initially bare GaAs(110), after adsorbing 4.4 O per nm², removal of one surface atom as GaO(g), 1.35 nm² cell / HSE06//r2SCAN+rVV10 (remark: not checked against measurements; a rebuilt layer, which a real surface needn't reach; an upper bound) / removal energy (at the easiest site found, with any ligands taken from the surface) 6.33 eV
H3PO4-assisted hydrolysis of the Si–N bond of SiH-NH at a corner of the Si4(NH)6 cage (silicon nitride cluster model, other corners H-terminated) in aqueous solution, 3 further explicit waters, etchant at 1 mol/L, an alternative to the lowest path found, associative path / PBE0-D3(BJ)/SMD//B3LYP-D4 (remark: this method missed its lab check; ωB97M-V's Si-N barriers are far below those from measured etch rates) / Gibbs energy barrier at 25 °C (largest rise from the reactants or any minimum reached first) 20.4 kJ/mol
HfSiO4 [#141], interstitial vanadium diffusion, path: the lowest for long-range travel along one line, charge +2 / GGA-PBEsol (remark: the supercell may bias an open shell's anisotropy; not checked against measurements) / lowest principal value of the saddle's elastic dipole less the ground state's orientation average (positive if it expands the crystal) -3.6 eV / middle principal value of the saddle's elastic dipole less the ground state's orientation average (positive if it expands the crystal) 2.6 eV / highest principal value of the saddle's elastic dipole less the ground state's orientation average (positive if it expands the crystal) 7.5 eV
reaction Rh(C2H4)2* → Rh(C2H4)* + C2H4* on Al/Rh-terminated RhAl(110) precovered with 4.0 Al(CH3) per nm², 1.01 nm² cell / optB88-vdW//rev-vdW-DF2 (remark: the same calculation in rev-vdW-DF2 missed its lab check on clean surfaces' barriers) / energy of the transition state less that on the clean surface, both relative to the gas -0.54 eV
C [Fd-3m], Ni on C's site, charge +1, spin 1/2, about C2v symmetry, nucleus: C with 3 C at 1.51 to 1.52 Å and 1 Ni at 1.78 Å, 1.78 Å from the atom with the most spin, mean of 2 alike / r2SCAN on HSE06 geometries / net spin on the atom (in its Voronoi cell) -0.004 electrons
tetragonal SrTiO3, substitutional Ru impurity at the Ti site (Ru_Ti), charge +1, spin 3/2, about C1 symmetry, nucleus: Ru with 6 O at 1.90 to 1.96 Å, part of the defect and with the most spin / DD-PBE0 on HSE06 geometries (remark: not checked against measurements; some of the distortion may be the host's own) / quadrupole coupling eQVzz/h of ¹⁰¹Ru -4.97 MHz
monoclinic HfO2 [P21/c], F on O's site next to Y on Hf's site, charge 0, on the O site with 3 Hf at 2.04 to 2.14 Å, atom: Y with 6 O at 2.15 to 2.33 Å and 1 F at 2.24 Å, part of the defect / r2SCAN ΔSCF (remark: such values missed their lab check, which had only other elements) / core-level Y 3d binding-energy shift (relative to Y on Hf's site at charge -1) 0.56 eV / initial-state part of the Y 3d shift (relative to Y on Hf's site at charge -1) 0.52 eV / final-state (screening) part of the Y 3d shift (relative to Y on Hf's site at charge -1) 0.04 eV
Os2Al3 [I4/mmm], free-standing 1.18 nm diameter [110] nanowire, 35 atoms per repeat, as Al21Os14 / RPBE on rescaled r2SCAN geometries (remark: partly reconstructed from the ideal cut; its moments gain little, and may vanish with more k-points) / largest atomic magnetic moment 0.55 μB / lowest atomic magnetic moment (negative if opposed to the largest) 0.00 μB / net sum of the atomic magnetic moments (per 35-atom cell) 1.01 μB
Cu [#225], interstitial N paired with Ir substituting for Cu, 108-site supercell, 3.16 Å apart, sharing 3 host neighbours, N beside 6 Cu / r²SCAN / shortest N-Cu distance 1.92 Å
V_Ga near the Al2O3/GaN(0001) interface, 0.8 Å into the GaN from interface 1, the Ga face, (0001), of GaN against Al2O3 / HISS (remark: one site in one model; a metastable level in HSE06; the defect moves or rebonds away from this site; includes a wider rearrangement of the stack; the same calculation in HSE06 missed its lab check) / transition level above valence band of GaN (+2/+1) 2.17 eV
nitrided SiO2 on the polar faces of 4H-SiC, Si atom (bonded to 3 O at 1.62 to 1.64 Å and 1 C at 1.96 Å; 1.0 Å from the defect's centre; 1.4 Å into the amorphous SiO2 from the interface at the C face (000-1) of 4H-SiC) at an O vacancy (charge 0; 0.6 Å into the amorphous SiO2 from the interface at the C face (000-1) of 4H-SiC) in a stack / r2SCAN ΔSCF on HSE06 geometries (remark: atoms' shifts narrowly missed their lab check; one small model of the interface; a lower structure may be missing; the frozen core made Si's shifts 12% too large in test molecules) / core-level Si 2p binding-energy shift (relative to the same atom without the defect) -0.06 eV
an As dangling bond (backed by two Ga and one In) with added Cl near the interface of Al2O3 on In0.5Ga0.5As(110), 0.6 Å into the In0.5Ga0.5As from interface 1, the upper (110) face of In0.5Ga0.5As against Al2O3 / HSE06 (remark: one site in one model; the glass itself may hold the carrier; a lower structure may be missing; the passivant doesn't stay bonded at the defect; the defect moves or rebonds away from this site; its depth differs with its charge; this method missed its lab check) / transition level above valence band of In0.5Ga0.5As (0/-1) 0.26 eV / transition level above valence band of In0.5Ga0.5As (-1/-2) 0.26 eV
IrF2 adsorbed on Si-terminated IrSi(011) (axes b < a < c) precovered with 10.2 F per nm², 1.57 nm² cell / rev-vdW-DF2 (remark: the surface itself rearranges; the layer rearranges into a lower form than its reference; an adsorbed state may be short-lived; the layer has a lower arrangement that the search missed; the search may have missed a lower arrangement of the layer; may include a further rebuilding of the surface) / net Bader charge on the adsorbate -1.22 e / work function change on adsorption 0.29 eV / highest harmonic wavenumber of the adsorbate 574 cm-1
amorphous In-Ga-Zn-O (In:Ga:Zn = 3:2:1), Zn atom (bonded to 4 O; 2.52 Å from the defect) at interstitial H (charge +1; as a hydroxyl; nearest metals Zn at 2.4 Å, Ga at 2.5 Å, Zn at 2.5 Å, In at 2.9 Å and In at 3.1 Å) / LAK on r2SCAN geometries (remark: such values missed their lab check; a learned potential made the glass) / quadrupole coupling C_Q of ⁶⁷Zn 14.3 MHz
titanium trialuminide [I4/mmm], titanium-site potassium, Δμi ≤ 0 and vacancy E_f ≥ 0 as the only bounds on the rich limits, no limits from other compounds / r²SCAN (remark: not checked against measurements) / solution energy (Ti-rich, K from bulk K) 5.54 eV / solution energy (Al-rich, K from bulk K) 3.80 eV
fourth transition state in the aqueous cleavage of the Ge-Ge bond of Ge(OH)3-GeH3 (a cluster model of germanium) by water (helped by H3PO4), 3 further explicit waters, etchant at 1 mol/L, associative path; at this point: Ge-Ge breaks and H transfer / B3LYP-D4/C-PCM / Ge-Ge distance (bond to the leaving group) 3.524 Å / magnitude of the imaginary frequency 71 cm-1
amorphous In-Ga-Zn-O (In:Ga:Zn = 2:1:1), Ga atom (neighbours O at 1.80, 1.90 and 1.98 Å; nearest metal In at 2.99 Å; 1.69 Å from the defect) with the most spin in its sphere at an O vacancy with one H 3.4 Å away (charge 0; as H on metal; the missing O was bonded to 3 In and 1 Zn; the metals nearest to the vacant site are Ga at 1.7 Å, In at 1.8 Å, In at 2.3 Å, Zn at 2.9 Å and In at 3.6 Å) / LAK on r2SCAN geometries (remark: not checked against measurements; a learned potential made the glass; the isotropic part lacks core polarization; this form is never the stable one in HSE06) / isotropic ⁶⁹Ga hyperfine coupling 2490 MHz / principal ⁶⁹Ga hyperfine value (smallest in size) 2415 MHz / principal ⁶⁹Ga hyperfine value (middle in size) 2419 MHz / principal ⁶⁹Ga hyperfine value (largest in size) 2635 MHz
amorphous In-Ga oxide (In:Ga = 1:1), O atom (bonded to 3 Ga; 3.23 Å from the defect) at an O vacancy with one H 3.0 Å away (charge +1; as H on metal; the missing O was bonded to 2 In and 2 Ga; the metals nearest to the vacant site are In at 2.2 Å, Ga at 2.4 Å, Ga at 2.4 Å, In at 2.8 Å and Ga at 3.4 Å) / r²SCAN (remark: not checked against measurements; a learned potential made the glass; without the cell's charged background, about 0.2 eV higher per unit of positive charge; with the core hole its sign may differ) / initial-state O 1s binding-energy shift (relative to its element's mean in the defect-free film) 0.34 eV / initial-state O 1s binding-energy shift (relative to the same atom without the defect) -0.14 eV
vapor-phase oxidative addition (OA) step IrCl(CO)2 + CH3CH2I → Ir(C2H5)ClI(CO)2 / ωB97X-D3(BJ) / reaction entropy at 298 K and 1 bar -176.2 J/(mol K) / zero-point contribution to the reaction enthalpy 4.2 kJ/mol
ferroelectric Pca2_1 Hf0.5Zr0.5O2(001) film sandwiched between O-terminated RuO2(100) electrodes under short-circuit conditions, 8 cation planes thick, ordered alloy, rutile RuO2 strained to fit the film, abrupt single-domain model, polarization counted from cubic fluorite, with 1/2 O removed for each outermost cation at its top interface, polarized away from the top interface / RPBE on r2SCAN+rVV10 geometries (remark: not checked against measurements; an energy is sensitive to spin; the reference film became distorted at an interface; includes any change in the interface's reconstruction) / energy change from the stoichiometric interface (relative to O2 at 0 K, uncorrected) 1.61 eV per O removed
*N2O → *NO + *N on CO*-precovered Ir(111), 7.8 CO* nm⁻², 1.03 nm² cell / rev-vdW-DF2 (remark: this method missed its lab check on clean surfaces' barriers; the layer rearranges into a higher form than its reference, and a lower one may exist; the barrier may be too high, as the path starts above the reactants' lowest state) / activation barrier from the adsorbed reactant 0.59 eV
clean (110)-oriented tungsten surface, one impact of a neutral 50 eV Ar atom, incident at 55° from the normal, on a line that passes 1.26 Å from W at the top and 1.01 Å from W at the top, slab at 0 K / r2SCAN molecular dynamics (remark: not checked against measurements; one trajectory, not a mean) / number of the slab's bonds left broken 0.00
the transition state of the gas-phase ligand exchange SiH(N(CH3)2)3 + Zn(C2H5)2 → Si(CH2CH3)(N(CH3)2)3 + ZnH(C2H5), singlet path / ωB97X-D3(BJ) / magnitude of the imaginary frequency 188 cm-1 / N-Zn distance (additional bond between the two reactants) 2.10 Å / N-Zn Mayer bond order (additional bond between the two reactants) 0.39 / Si-Zn distance (additional bond between the two reactants) 2.45 Å / Si-Zn Mayer bond order (additional bond between the two reactants) 0.21 / total Hirshfeld charge on the first reactant's atoms -0.03 e
vitreous TiO2, reaction Ti-O + H2S → Ti-SH + H-O of one molecule with one Ti-O bond, lowest found in a search over such bonds / PBE0-D3(BJ) on r2SCAN+rVV10 geometries (remark: the same calculation in r2SCAN+rVV10 missed its lab check on reaction energies; a learned potential made the glass; the search is unsure in glasses with a metal; the attacked bond doesn't fully break; includes a lasting rearrangement of the glass) / reaction energy (from the free gas and the empty glass, negative if favourable) -0.25 eV
amorphous-phase Ga2O3, O atom (bonded to 2 Ga at 1.78 to 1.83 Å), defect-free, quenched sample 7 / LAK on r2SCAN geometries (remark: such values missed their lab check; a learned potential made the glass) / quadrupole coupling C_Q of ¹⁷O 4.56 MHz
bare W2N(001) crystallizing in the tetragonal β-Mo2N type, ordered monolayer of the thiol C4H10S (R-SH → RS* + ½ H2, R = butyl), 3.64 molecules per nm², 2 per cell / optB88-vdW on rev-vdW-DF2 geometries (remark: not checked against measurements; the uncoated surface has a lower, rebuilt form) / reaction energy per molecule (from the uncoated surface and the gas, negative if favourable) -2.60 eV
substrate-free Hf0.5Zr0.5O2 film 6 cation layers thick, cut parallel to the (001) plane of the antipolar Pbca crystal, indexed on a 10.0 × 5.2 × 5.1 Å cell, Hf and Zr in alternate planes, at +3% biaxial strain, bare / r2SCAN on r2SCAN+rVV10 geometries (remark: not checked against measurements; it may have no barrier to the lower form; only metastable) / surface energy (mean of both faces, relative to the equally strained crystal) 1.66 J/m2 / energy relative to the bulk monoclinic (P21/c) phase without strain 598.1 meV per cation / magnitude of the difference between its faces' vacuum levels 0.16 eV
amorphous SiO2 with 4.1 OH per nm², band of the Hf-O stretch of OH bonded to Hf (one mode per cell) at the reacting site after the step (O)2HfCl2* + H2O → (O)2HfCl(OH)* + HCl (earlier: HfCl4 binds at O-H and loses Cl as HCl, then the grafted group loses Cl as HCl to another O-H), 1.5 nm² cell / GGA-PBEsol (remark: such values missed their lab check in r2SCAN+rVV10; one small patch, and a learned potential made the glass; the product may have lower forms; less sure, as it couples to atoms that were held) / harmonic wavenumber 717 cm-1
HBr adsorbed on a bare amorphous Al2O3 slab, coverage 0.90 per nm², intact / rev-vdW-DF2//r2SCAN+rVV10 (remark: not checked against measurements; one small patch, and a learned potential made the glass; at best metastable, as a reacted form is lower in r2SCAN+rVV10) / adsorption energy (negative if bound) -0.51 eV
layered hexagonal (held flat) AlN with Mg on 25% of the cation sites and Ta on 12.5% of the cation sites, clamped to the wurtzite phase's (0001) plane at -3% biaxial strain, one quasi-random Al30Mg12Ta6N48 cell / r²SCAN (remark: the same calculation in HSE06 missed its lab check) / calculated band gap (counting any defect levels) 1.05 eV
amorphous In-Ga mixed oxide with a molar In-to-Ga ratio of 3:1, In atom (bonded to 5 O; 3.93 Å from the defect) at interstitial H (charge -1; as a hydroxyl; nearest metals In at 2.5 Å, In at 2.6 Å, In at 2.8 Å, In at 3.0 Å and In at 3.3 Å) / HSE06 on r2SCAN geometries (remark: such values missed their lab check, which had only other elements; a learned potential made the glass; it may ionize in a larger cell; metals trap two of the electrons, and in HSE06 such forms are almost never as stable as charge +1) / quadrupole coupling C_Q of ¹¹⁵In -158 MHz
reaction 3 HfBr4(g) + 9/2 N2H4(g) → Hf3N4(s) + 3/2 N2(g) + 12 HBr(g) + 2 NH3(g) / optB88-vdW//rev-vdW-DF2 (remark: this method missed its lab check, putting depositions too far uphill) / electronic reaction energy 2.10 eV / reaction free energy with each gas at 1 bar (200 °C) -4.15 eV / reaction free energy with each gas at 1 bar (300 °C) -5.11 eV / reaction free energy with each gas at 1 bar (400 °C) -6.07 eV